DFT results

| Compound | Case | Functional | Remark | Lower limit of log10 of the uptake rate on Cu(111) over that on SiO2 (150 °C) | Lower limit of log10 of the uptake rate on Cu(111) over that on SiO2 (250 °C) | Lower limit of log10 of the uptake rate on Cu(111) over that on SiO2 (350 °C) | Upper limit of log10 of the uptake rate on Cu(111) over that on SiO2 (150 °C) | Upper limit of log10 of the uptake rate on Cu(111) over that on SiO2 (250 °C) | Upper limit of log10 of the uptake rate on Cu(111) over that on SiO2 (350 °C) |
|---|---|---|---|---|---|---|---|---|---|
| bare Cu(111) versus amorphous SiO2 with 4.1 OH per nm² | initial uptake of (1,3-cyclohexadiene)(methylcyclopentadienyl)iridium with no inhibitor, precursor at 10 Pa | transition-state theory on optB88-vdW//r²SCAN+rVV10 (no better than guessing on published processes) | r2SCAN+rVV10 missed its lab check on sticking probabilities; first steps on ideal surfaces, not a film's selectivity; one patch of a glass that a learned potential made; the limits are for a further step that takes 1 s or no time; the slab has a lower form; this approach missed its lab check on selectivity | -5.4 | -4.3 | -4.4 | -2.5 | -0.1 | 2.5 |